Simulation summary

| Crystal | Symmetry | System | Theory | Remark | Initial-state B 1s core-level binding energy shift relative to the pristine crystal for an atom 3.8 Å from the defect center [eV] |
|---|---|---|---|---|---|
| h-BN | P63/mmc | Al on B's site next to Si on B's site, at the measured lattice, charge -1 | r2SCAN | such values missed their lab check, which had only other elements | 0.28 |